{"formula": "amorphous Ga-Zn oxide (Ga:Zn = 1:1)", "case": "Ga atom (bonded to 4 O at 1.82 to 1.97 Å), defect-free, quenched sample 7", "xc": "LAK on r2SCAN geometries", "remark": "such values missed their lab check; a learned potential made the glass", "quadrupole coupling C_Q of ⁷¹Ga [MHz]": 23.0}
{"formula": "Ga2O3 with an amorphous structure", "case": "Ga atom (bonded to 4 O; 3.22 Å from the defect) at an O vacancy holding one H (charge +1; as H on metal; the missing O was bonded to 3 Ga; nearest metals Ga at 1.7 Å, Ga at 1.9 Å, Ga at 2.8 Å, Ga at 2.9 Å and Ga at 3.2 Å)", "xc": "LAK on r2SCAN geometries", "remark": "such values missed their lab check; a learned potential made the glass", "quadrupole coupling C_Q of ⁷¹Ga [MHz]": 17.5}
{"formula": "amorphous indium gallium oxide with an atomic In:Ga ratio of 1:2", "case": "Ga atom (bonded to 4 O at 1.83 to 1.88 Å) (the lower in coupling of 2 such), defect-free, quenched sample 5", "xc": "LAK on r2SCAN geometries", "remark": "such values missed their lab check; a learned potential made the glass", "quadrupole coupling C_Q of ⁷¹Ga [MHz]": -16.1}
{"formula": "amorphous InGaZnO4 quenched at 3 K/ps", "case": "Ga atom (bonded to 4 O at 1.82 to 1.86 Å) (the highest in coupling of 3 such), defect-free, quenched sample 6", "xc": "r2SCAN with semicore states", "remark": "such values missed their lab check; a learned potential made the glass; the sign means little, as η is near 1", "quadrupole coupling C_Q of ⁷¹Ga [MHz]": 7.9}
{"formula": "amorphous In-Ga-Zn oxide (In:Ga:Zn = 2:1:3)", "case": "Ga atom (bonded to 5 O; 2.60 Å from the defect) at interstitial H (charge +1; as a hydroxyl; nearest metals In at 2.5 Å, In at 2.6 Å, Ga at 2.6 Å, Zn at 2.7 Å and In at 2.7 Å)", "xc": "HSE06 on r2SCAN geometries", "remark": "such values missed their lab check; a learned potential made the glass", "quadrupole coupling C_Q of ⁷¹Ga [MHz]": -16.7}
{"formula": "amorphous In-Ga-Zn oxide (In:Ga:Zn = 1:4:1)", "case": "Ga atom (neighbours O at 1.81, 1.85, 1.86 and 1.89 Å; nearest metal In at 2.94 Å; 2.14 Å from the defect) at an O vacancy (charge +2; the missing O was bonded to 2 Ga and 1 Zn; nearest metals Ga at 2.1 Å, Ga at 2.4 Å, Ga at 2.8 Å, Ga at 3.0 Å and Zn at 3.2 Å)", "xc": "HSE06 on r2SCAN geometries", "remark": "such values missed their lab check; a learned potential made the glass", "quadrupole coupling C_Q of ⁷¹Ga [MHz]": 5.7, "field-gradient asymmetry η": 0.17}
{"formula": "amorphous indium gallium oxide with an atomic In:Ga ratio of 1:5", "case": "Ga atom (bonded to 4 O at 1.82 to 1.94 Å), defect-free, quenched sample 4", "xc": "r2SCAN with semicore states", "remark": "such values missed their lab check; a learned potential made the glass", "quadrupole coupling C_Q of ⁷¹Ga [MHz]": 19.1}
{"formula": "amorphous gallium zinc oxide with an atomic Ga:Zn ratio of 2:1", "case": "Ga atom (bonded to 4 O; 3.52 Å from the defect) at an O vacancy (charge 0; the missing O was bonded to 2 Ga and 2 Zn; nearest metals Zn at 2.1 Å, Ga at 2.2 Å, Ga at 2.2 Å, Zn at 2.3 Å and Ga at 3.5 Å)", "xc": "HSE06 on r2SCAN geometries", "remark": "such values missed their lab check; a learned potential made the glass", "quadrupole coupling C_Q of ⁷¹Ga [MHz]": 7.7}
{"formula": "amorphous In-Ga-Zn oxide (In:Ga:Zn = 3:2:1)", "case": "Ga atom (bonded to 4 O at 1.79 to 1.91 Å), defect-free, quenched sample 7", "xc": "r2SCAN with semicore states", "remark": "such values missed their lab check; a learned potential made the glass; the sign means little, as η is near 1", "quadrupole coupling C_Q of ⁷¹Ga [MHz]": 24.7}
{"formula": "amorphous indium gallium oxide with an atomic In:Ga ratio of 2:1", "case": "Ga atom (bonded to 5 O at 1.84 to 2.16 Å), defect-free, quenched sample 3", "xc": "LAK on r2SCAN geometries", "remark": "such values missed their lab check; a learned potential made the glass", "quadrupole coupling C_Q of ⁷¹Ga [MHz]": -26.7}
{"formula": "amorphous 2:3:1 indium-gallium-zinc oxide", "case": "Ga atom (bonded to 4 O; 3.57 Å from the defect) at interstitial H (charge -1; as H on metal; nearest metals Zn at 1.7 Å, Zn at 2.0 Å, In at 2.4 Å, In at 2.8 Å and Ga at 3.6 Å)", "xc": "HSE06 on r2SCAN geometries", "remark": "such values missed their lab check; a learned potential made the glass; usually not the lowest form at this charge; includes a lasting rearrangement of the glass; the sign means little, as η is near 1", "quadrupole coupling C_Q of ⁷¹Ga [MHz]": -13.4}
{"formula": "amorphous indium gallium oxide with an atomic In:Ga ratio of 1:1", "case": "Ga atom (neighbours O at 1.84, 1.88 and 1.92 Å; H at 1.55 Å; nearest metal In at 3.02 Å; 1.55 Å from the defect) at interstitial H (charge -1; as H on metal; nearest metals Ga at 1.5 Å, In at 2.3 Å, Ga at 3.2 Å, In at 3.3 Å and Ga at 3.3 Å)", "xc": "LAK on r2SCAN geometries", "remark": "such values missed their lab check; a learned potential made the glass; usually not the lowest form at this charge", "quadrupole coupling C_Q of ⁷¹Ga [MHz]": -29.5, "field-gradient asymmetry η": 0.59}
{"formula": "amorphous Ga-Zn oxide (Ga:Zn = 5:1)", "case": "Ga atom (bonded to 4 O; 3.85 Å from the defect) at an O vacancy with one H 2.0 Å away (charge -1; as H on metal; the missing O was bonded to 3 Ga; the metals nearest to the vacant site are Ga at 1.2 Å, Ga at 1.5 Å, Ga at 2.9 Å, Ga at 3.3 Å and Ga at 3.5 Å)", "xc": "DFT-r2SCAN", "remark": "such values missed their lab check; a learned potential made the glass; metals trap two of the electrons; includes a lasting rearrangement of the glass", "quadrupole coupling C_Q of ⁷¹Ga [MHz]": -12.7, "field-gradient asymmetry η": 0.29}
{"formula": "amorphous 3:1:2 indium-gallium-zinc oxide", "case": "Ga atom (bonded to 4 O; 3.80 Å from the defect) at an O vacancy with one H 4.4 Å away (charge -1; as H on metal; the missing O was bonded to 3 In; the metals nearest to the vacant site are In at 1.5 Å, In at 2.2 Å, Ga at 2.5 Å, In at 2.7 Å and In at 3.5 Å)", "xc": "LAK on r2SCAN geometries", "remark": "such values missed their lab check; a learned potential made the glass; it may ionize in a larger cell; metals trap two of the electrons, and in HSE06 such forms are almost never as stable as charge +1; includes a lasting rearrangement of the glass; the sign means little, as η is near 1", "quadrupole coupling C_Q of ⁷¹Ga [MHz]": 17.9}
{"formula": "amorphous In-Ga-Zn oxide (In:Ga:Zn = 2:2:1)", "case": "Ga atom (bonded to 4 O; 3.81 Å from the defect) at interstitial H (charge +1; as a hydroxyl; nearest metals In at 2.7 Å, Zn at 2.9 Å, In at 3.0 Å, Zn at 3.0 Å and In at 3.0 Å)", "xc": "LAK on r2SCAN geometries", "remark": "such values missed their lab check; a learned potential made the glass; includes a lasting rearrangement of the glass; the sign means little, as η is near 1", "quadrupole coupling C_Q of ⁷¹Ga [MHz]": 15.8}
{"formula": "amorphous 1:3:6 indium-gallium-zinc oxide", "case": "Ga atom (bonded to 4 O; 3.29 Å from the defect) at an O vacancy holding two H (charge +2; as one H on metal and a hydroxyl; the missing O was bonded to 1 Ga and 3 Zn; nearest metals Ga at 1.6 Å, Zn at 2.1 Å, Zn at 2.1 Å, Zn at 2.6 Å and In at 3.4 Å)", "xc": "LAK on r2SCAN geometries", "remark": "such values missed their lab check; a learned potential made the glass; the sign means little, as η is near 1", "quadrupole coupling C_Q of ⁷¹Ga [MHz]": -12.8}
{"formula": "amorphous In-Ga-Zn oxide (In:Ga:Zn = 1:2:1)", "case": "Ga atom (bonded to 4 O; 3.84 Å from the defect) at interstitial H (charge +1; as a hydroxyl; nearest metals Zn at 2.4 Å, Ga at 2.5 Å, In at 2.7 Å, Zn at 2.8 Å and Zn at 2.9 Å)", "xc": "LAK on r2SCAN geometries", "remark": "such values missed their lab check; a learned potential made the glass", "quadrupole coupling C_Q of ⁷¹Ga [MHz]": 19.2}
{"formula": "amorphous indium gallium oxide with an atomic In:Ga ratio of 3:1", "case": "Ga atom (bonded to 4 O; to 5 O without the defect; 2.10 Å from the defect) at an O vacancy (charge +2; the missing O was bonded to 2 In and 2 Ga; nearest metals Ga at 2.0 Å, Ga at 2.1 Å, In at 2.6 Å, In at 2.7 Å and In at 3.6 Å)", "xc": "DFT-r2SCAN", "remark": "such values missed their lab check; a learned potential made the glass", "quadrupole coupling C_Q of ⁷¹Ga [MHz]": -14.8, "field-gradient asymmetry η": 0.45}
{"formula": "amorphous 2:1:2 indium-gallium-zinc oxide", "case": "Ga atom (bonded to 4 O; 3.62 Å from the defect) at an O vacancy holding one H (charge -1; as H on metal; the missing O was bonded to 1 In, 1 Ga and 1 Zn; nearest metals Ga at 1.8 Å, Zn at 1.9 Å, Zn at 2.5 Å, In at 2.7 Å and Ga at 3.6 Å)", "xc": "HSE06 on r2SCAN geometries", "remark": "such values missed their lab check; a learned potential made the glass; it may ionize in a larger cell; metals trap two of the electrons, and in HSE06 such forms are almost never as stable as charge +1", "quadrupole coupling C_Q of ⁷¹Ga [MHz]": 18.0}